DFT results

At the SG4 level, a neutral hafnium vacancy defect (Vac_{Hf}) (site 1 of 4) in Hf4Nb2TiC7 (Imm2) (28-atom cell) shows a density of states within about 0.4 eV of the Fermi energy of 0.257 states/eV per atom.
According to SCAN, neutral antisite sodium on the barium sublattice (Na_{Ba}) (site 1 of 2) in NaBa3Ta2O9 (P-3m1) (30-atom cell) has a density of states within about 0.4 eV of the Fermi energy of 0.683 states/eV per atom.
According to r2SCAN, Mg3CdTa4Cu16 (P-43m) has a density of states within about 0.4 eV of the Fermi energy of 0.623 states/eV per atom and an energy of mixing ΔE_mix (reference states: MgTaCu4 and CdTaCu4, both in space group F-43m) of -2.710 meV per atom.
According to PBEsol, a neutral silver vacancy defect (Vac_{Ag}) (11-fold site) in La4Au2Ag3 (P-3m1) (36-atom cell) has a density of states within about 0.4 eV of the Fermi energy of 0.797 states/eV per atom.
At the HSE06 level, neutral antisite cadmium on the arsenic sublattice (Cd_{As}) in CdSiAs2 (P-4m2) (32-atom cell) shows a density of states within about 0.4 eV of the Fermi energy of 0.180 states/eV per atom.
At the HSE12 level, sodium at the tantalum position (Na_{Ta}) in L12 TaRh3 (1 in 8) shows a density of states within about 0.4 eV of the Fermi energy of 0.344 states/eV per atom.
At the r²SCAN+rVV10 level, RuCoAl (F-43m) shows a density of states within about 0.4 eV of the Fermi energy of 0.613 states/eV per atom, a spin polarisation near the Fermi level of -38.12 % and a maximum local spin moment of 2.060 μB.
According to PBEsol, a neutral Sb-on-Ga antisite (3-fold site) in Ga2B5P6Sb (R3m) (42-atom cell) (remark: doubtful: the cell's symmetry or starting geometry may have kept it from a lower structure) has a density of states within about 0.4 eV of the Fermi energy of 0.146 states/eV per atom.
According to r2SCAN, lead at the tantalum position (Pb_{Ta}) in TaNbRu6 (I4/mmm) (1 in 4) has a density of states within about 0.4 eV of the Fermi energy of 1.085 states/eV per atom.
According to r2SCAN, Fe13Co2Ni (P4/mmm) has a density of states within about 0.4 eV of the Fermi energy of 0.479 states/eV per atom, a spin polarisation near the Fermi level of -44.49 % and a maximum local spin moment of 2.886 μB.
According to r2SCAN, La2Rh3Zn (R-3m) has a density of states within about 0.4 eV of the Fermi energy of 0.441 states/eV per atom.
According to PBEsol, Co2Ni3Al3 (Amm2) has a density of states within about 0.4 eV of the Fermi energy of 0.748 states/eV per atom, a spin polarisation near the Fermi level of -33.77 %, a maximum local spin moment of 0.756 μB, a magnetocrystalline anisotropy energy (MAE, easy axis positive) of 0.012 meV per atom, a K_MCA (> 0 for an easy axis) of 0.167 MJ/m³ and an orbital magnetic moment μL of the most magnetic species of 0.047 μB.
According to optB88-vdW, Ta4Nb3V (P4/mmm) has a density of states within about 0.4 eV of the Fermi energy of 1.444 states/eV per atom.
According to HSE06, a neutral sulfur vacancy defect (Vac_{S}) in TiCu3S4 (I-42m) (32-atom cell) has a density of states within about 0.4 eV of the Fermi energy of 0.478 states/eV per atom.
At the r2SCAN level, neutral antisite gold on the calcium sublattice (Au_{Ca}) in Ca3YAu4 (Im-3m) (32-atom cell) shows a density of states within about 0.4 eV of the Fermi energy of 0.595 states/eV per atom.
At the r2SCAN level, Hf substituting for Zr in ZrTa2SiC4 (P3m1) (1 in 4) shows a density of states within about 0.4 eV of the Fermi energy of 0.419 states/eV per atom.